Calculated properties

We ran r²SCAN+rVV10 on single Pd atom on suspended single-layer 1T-ZrS₂ with one V_S in the top face (at the transition state for passing through) and found that its h above the central plane of the sheet is -0.07 Å, its Bader charge of Pd is -0.23 e, its shortest palladium–sulfur distance is 2.49 Å, its shortest palladium–zirconium distance is 2.58 Å and its ΔE_def(sheet) is 0.48 eV.

When one Zr atom on a freestanding ML h-BN membrane with a single N-site vacancy (V_N) (where it lands from below) is calculated with r²SCAN+rVV10 (remark: this method missed its lab check), the h above the central plane of the sheet is -1.98 Å.

When one Hf atom on free-standing monolayer 1H-WS2 with a vacancy of one W and three of its S neighbours (cut from the upper face) (where it lands from above) is calculated with r²SCAN+rVV10 (remark: this method missed its lab check), the h above the central plane of the sheet is -0.13 Å.

We ran r²SCAN+rVV10 on one Ti atom on a free-standing InSe monolayer missing one Se atom from its upper face (where it lands from above) (remark: this method missed its lab check) and found that its h above the central plane of the sheet is 3.01 Å.

We ran rev-vdW-DF2 on one Au atom on free-standing monolayer 1H-NbS2 with one S vacancy in the upper face (at the transition state for passing through) and found that its h above the central plane of the sheet is 0.58 Å, its Bader charge of Au is -0.12 e, its Hirshfeld magnetic moment of Au is 0.00 μB, its net spin magnetization is 0 μB, its shortest gold–sulfur distance is 2.35 Å and its shortest gold–niobium distance is 2.89 Å.

When single Au atom on freestanding 1H-WSe₂ monolayer with one Se vacancy in the top Se layer (where it lands from below) is calculated with r²SCAN+rVV10 (remark: this method missed its lab check), the h above the central plane of the sheet is -3.80 Å.

We ran r²SCAN+rVV10 on Cr adatom on free-standing 1L 1H-MoS₂ with one top-face S atom exchanged for O (at its deepest site) and found that its h above the central plane of the sheet is 2.32 Å, its Bader charge of Cr is 1.09 e, its Hirshfeld magnetic moment of Cr is 3.80 μB, its net spin magnetization is 4 μB, its shortest chromium–oxygen distance is 1.83 Å and its shortest chromium–sulfur distance is 2.45 Å.

When one K atom on free-standing monolayer 1H-MoTe2 with O in place of one Te of the upper face (where it lands from below) is calculated with r²SCAN+rVV10 (remark: this method missed its lab check), the h above the central plane of the sheet is -4.49 Å.